{"compound": "BaSrPtZn", "space_group": "R3m, rhombohedral", "method": "r2SCAN+rVV10", "interband imaginary permittivity ε″ at 0.5 eV": 79, "interband imaginary permittivity ε″ at 0.75 eV": 51, "interband imaginary permittivity ε″ at 1 eV": 24, "interband imaginary permittivity ε″ at 1.25 eV": 15, "interband imaginary permittivity ε″ at 1.5 eV": 14, "interband imaginary permittivity ε″ at 2 eV": 8.4}
{"compound": "RhPtZn4", "space_group": "C2/m, monoclinic", "method": "r²SCAN", "density of states at the Fermi level [per eV per atom]": 0.28}